Simulation summary

1. GdAl23GeSi5O48 in Pm: r2SCAN meta-GGA formation enthalpy -3.15 eV per atom
2. Sc13Ru7IrPt6Si in P1: r2SCAN meta-GGA formation enthalpy -0.98 eV per atom
3. NaSc36As32Te8 in R-3m: r²SCAN+rVV10 formation enthalpy -1.53 eV per atom
4. B2 HfIr in Pm-3m: DFT (PBEsol) formation enthalpy -0.83 eV per atom [experimental value: HfIr (phase not stated): formation enthalpy -196.1 kJ/mol (crystal structure not reported)]
5. CaBeI4 (calcium beryllium iodide) in P21/c: r²SCAN+rVV10 formation enthalpy -1.22 eV per atom
6. RbLa4InTe4 (rubidium lanthanum indium telluride) in P-3m1: r²SCAN+rVV10 formation enthalpy -1.56 eV per atom
7. Ca3Sc2Ti3O12 in Ia-3d: r2SCAN meta-GGA formation enthalpy -3.55 eV per atom
8. K8Sr8PbSn7HCl38F in P1: r2SCAN meta-GGA formation enthalpy -2.06 eV per atom
9. β-cristobalite-type germanium(IV) oxide in I-42d: HSE06 hybrid DFT formation enthalpy -1.69 eV per atom [experimental value: GeO2 (phase not stated): formation enthalpy -138.7 kcal/mol (crystalline)]
10. beta-diiron trioxide: HSE06 hybrid DFT formation enthalpy -1.72 eV per atom [experimental value: Fe2O3 (hematite, R-3c): formation enthalpy -822 kJ/mol]
11. In3Ga27Rh2O48 in P1: r²SCANh formation enthalpy -1.98 eV per atom
12. Ag3Cu3P2S8 in P1: HSE06 hybrid DFT formation enthalpy -0.34 eV per atom
13. ZnAl3GeN5 in C2221: r2SCAN meta-GGA formation enthalpy -1.09 eV per atom
14. Cs2In2SiSe6 in I4/mcm: HSE06 hybrid DFT formation enthalpy -0.95 eV per atom
15. TlSbO2 in Cc: r²SCAN+rVV10 formation enthalpy -1.19 eV per atom
16. La3Bi5O8I4Cl4 in P4mm: r²SCAN+rVV10 formation enthalpy -2.08 eV per atom